Simulation summary

formula  space group  case  theory  remark  result
hexagonal BaPtCu  P$\bar{6}$m2  substitutional Au impurity at the Pt site (Au$_\text{Pt}$), 1 in 8  optB88-vdW  -  DOS within ~0.4 eV of E$_F$ 0.413 states/eV per atom
tetragonal BaMg$_2$AuSi(100) surface  I4mm  9.1 Å film  r²SCAN+rVV10  -  DOS within ~0.2 eV of E$_F$ 0.462 states/eV per atom
Cu2ZnSiS3Te  Cm  (010) surface, 11.3 Å film  DFT-PBEsol  -  ionisation energy 5.50 eV
tetragonal ZrRhAl$_5$  P4/mmm  substitutional Zn impurity at the Al site (Zn$_\text{Al}$) (12-fold site), 10% Zn  r²SCAN+SOC  -  DOS within ~0.4 eV of E$_F$ 0.247 states/eV per atom
Ga4AlN2As3  R3m  (11-20) surface, 7.3 Å film  BEEF-vdW  -  ionisation energy 5.29 eV
Pt3NiAl5  P3m1  (11-20) surface, 8.3 Å film  DFT-PBEsol  -  surface formation energy 1.50 J m-2
monoclinic CaLaCuTe$_3$  P2$_1$/m  -  HSE03  doubtful  hole effective mass (harmonic mean over directions) 0.555 m₀
Sc4Pt3Ga  R-3m  -  DFT-r2SCAN  -  DOS within ~0.4 eV of E$_F$ 0.564 states/eV per atom
trigonal ordered Zr$_{0.25}$Ti$_{0.75}$V$_2$  P3m1  substitutional Mg impurity at the Ti site (Mg$_\text{Ti}$) (next to 1 Ti, 12 V and 3 Zr), 1 in 9  DFT-PBEsol  -  DOS within ~0.4 eV of E$_F$ 1.540 states/eV per atom
DyFe₄Si₂  P4₂/mnm, tetragonal  (1 0 0) face, d_slab = 10.4 Å  DFT-PBEsol  -  magnetization M 1.32 μ_B/atom
hexagonal Ta$_2$RuN$_3$(10$\bar{1}$0) surface  P$\bar{6}$2m  8.9 Å film  DFT-r2SCAN  -  vacuum work function 4.74 eV
monoclinic Fe$_8$NiGa$_3$  C2  far pair  DFT-PBEsol  doubtful: the cells may differ in a second way, such as a distortion that only some of them made, so their differences needn't come from the stated change  pair interaction energy (negative = attractive) -0.045 eV
orthorhombic Ga$_3$NP$_2$(010) surface  Imm2  5.5 Å film  HSEsol  doubtful: it includes the strain energy of another functional's geometry  surface formation energy 1.13 J m-2
Heusler ErPd₂In  -  v(Pd)×, simulation box of 32 atoms  DFT-PBEsol  doubtful  net magnetic moment of the simulation cell (spin only) 21.02 μB
BaLaPd2Sb2  P-3m1  neutral Pd-on-La antisite, 24-atom cell, from the pure elements  DFT-r2SCAN  doubtful: a reported test of magnetic order or of stability may not show what is said of it  E$_{form}$ 4.65 eV
monoclinic Ta$_3$NbV  C2/m  -  r²SCAN+SOC  -  DOS within ~0.2 eV of E$_F$ 1.390 states/eV per atom
tetragonal HfAgZn(110) surface  I4mm  10.8 Å film  PET-OMAD-S (machine-learned potential)  -  surface formation energy 1.57 J m-2
SrLaTi2O6  Pmn21  H substituting for O (site 3 of 4), 1 in 24  DFT-PBEsol  -  substitution energy E$_{sub}$ 5.07 eV
AlB7P6As2  P3m1  -  MS1  -  DOS within ~0.4 eV of E$_F$ 0.132 states/eV per atom
orthorhombic Na$_2$UTeO$_7$  Ama2  substitutional Ca impurity at the Na site (Ca$_\text{Na}$) (8-fold site), 1 in 8  DFT-PBEsol  -  substitution energy E$_{sub}$ -2.57 eV
orthorhombic SrPb$_2$TeSe$_2$  Imm2  -  DFT-HSE06  doubtful: it includes the strain energy of another functional's geometry  mixing enthalpy with respect to Immm SrPb$_2$Te$_3$ and Immm SrPb$_2$Se$_3$ 15.66 meV per atom
cubic LaYAl$_2$  Fm$\bar{3}$m  neutral B interstitial (B$_\text{i}$), 32-atom cell, from the pure elements  PET-MAD-S 1.6 (machine-learned potential)  -  E$_{form}$ 0.63 eV
cubic ZrIr$_2$Zn  Fm$\bar{3}$m  neutral Zn-on-Ir antisite (Zn$_\text{Ir}$), 32-atom cell  DFT-r2SCAN  -  DOS within ~0.4 eV of E$_F$ 0.224 states/eV per atom
rhombohedral RbBS$_2$(10$\bar{1}$1) surface  R$\bar{3}$c  11.2 Å film  DFT-HSE06  -  mean nearest-neighbour distance 2.165 Å; slab thickness between the outermost nuclei 10.76 Å; smallest interatomic separation 1.746 Å
orthorhombic LaScC(010) surface  Pmmn  13.7 Å film  r²SCAN+SOC  -  DOS within ~0.2 eV of E$_F$ 0.761 states/eV per atom
triclinic In$_2$SnS$_5$  P1  substitutional Al impurity at the In site (Al$_\text{In}$) (site 1 of 2), 1 in 8  DFT-HSE06  -  substitution energy E$_{sub}$ -1.24 eV
orthorhombic LaPtPd$_4$  Cmmm  -  MACE-MPA-0 (machine-learned potential)  -  atomic volume 19.1 Å³ per atom
TlNi3O6  C2/m  (010) surface, 16.9 Å film  BEEF-vdW  doubtful: it includes the strain energy of another functional's geometry  surface formation energy 0.92 J m-2
La4YCu5  P4/mmm  -  DFT-r2SCAN  -  cell parameter a 3.586 Å; c-axis length 18.26 Å; density 6.804 g cm⁻³; mean nearest-neighbour distance 3.095 Å; smallest interatomic separation 2.982 Å
Hf5Zr2C3N4  Cm  Se substituting for N (site 3 of 4), 1 in 12  DFT-HSE06  -  substitution energy E$_{sub}$ 3.57 eV
HgIn2PbCl4  C2/m  -  DFT-PBEsol  doubtful: it relaxed to a cell whose proportions differ from the given one's by over 8%  average electron effective mass 0.36 m₀
triclinic In$_6$NP$_2$As$_3$  P1  neutral P vacancy (V$_\text{P}$) (site 2 of 2), 24-atom cell, from the pure elements  DFT-r2SCAN  -  E$_{form}$ 2.36 eV